Computed values

With PBEsol, we obtain for the N(O) defect (next to 2 Nb) in K3Nb2BiO9 [P-3m1] (1 of 18 replaced) a M_tot per cell of 1 μB and a maximum site-projected spin moment of 0.478 μB. With SCAN+rVV10, we obtain for the Mo(Sn) defect in rock salt tin monoselenide [Fm-3m] (1 of 16 replaced) (remark: doubtful: the moment doesn't fit the electron count, so bands are partly filled on this k-mesh) a M_tot per cell of 3.114 μB and a maximum site-projected spin moment of 2.436 μB. With MS0, we obtain for the neutral O(i) defect in Y6RuI10 [P-1] (34-atom supercell) a M_tot per cell of 0.001 μB and a maximum site-projected spin moment of 0.198 μB. With AM05, we obtain for the neutral V(Zn) defect (next to 2 Se and 2 Te) in Cd4Zn2Se5Te [Cm] (36-atom supercell) (remark: doubtful: the moment doesn't fit the electron count, so bands are partly filled on this k-mesh) a M_tot per cell of 0.579 μB and a maximum site-projected spin moment of 0.137 μB. With PBEsol, we obtain for the Zn(Li) defect in antifluorite lithium sulfide (1 of 32 replaced) (remark: doubtful: the moment doesn't fit the electron count, so bands are partly filled on this k-mesh) a M_tot per cell of 0.704 μB and a maximum site-projected spin moment of 0.025 μB. Calculations on the neutral V(As) defect (site 5 of 6) in GaAlAs2 [P3m1] (48-atom supercell) with PBEsol+D3(BJ) (remark: doubtful: the moment doesn't fit the electron count, so bands are partly filled on this k-mesh) yield a M_tot per cell of 0.556 μB and a maximum site-projected spin moment of 0.035 μB. Calculations on Mn substituting for Fe in NaLa2FeO6 [R-3] (1 in 4) with PBEsol+SOC yield a M_tot per cell of 10.96 μB, a maximum site-projected spin moment of 2.321 μB and a maximum absolute local orbital moment of 0.051 μB. Calculations on the neutral Cu(i) defect in titanium orthosilicate (TiSiO4) [P63mc] (36-atom supercell) with r2SCAN yield a M_tot per cell of 1 μB and a maximum site-projected spin moment of 0.297 μB. With PBEsol, we obtain for the In(Mg) defect in wurtzite-derived Mg2PN3 (1 of 16 replaced) (remark: doubtful: the moment doesn't fit the electron count, so bands are partly filled on this k-mesh) a M_tot per cell of 0.889 μB and a maximum site-projected spin moment of 0.146 μB. With PBEsol, we obtain for a neutral Ni interstitial in CsNiC2N2Cl [I4/mmm] (28-atom cell) a M_tot per cell of 4.008 μB and a maximum site-projected spin moment of 1.390 μB. Calculations on the Dy(Lu) defect in M-fergusonite lutetium niobate (25% Dy doping) with PBEsol yield a M_tot per cell of 5 μB and a maximum site-projected spin moment of 4.858 μB. Calculations on Bi substituting for W (site 1 of 4) in W2Se3Te [Pmm2] (1 in 8) with r2SCAN yield a M_tot per cell of 1 μB and a maximum site-projected spin moment of 0.234 μB.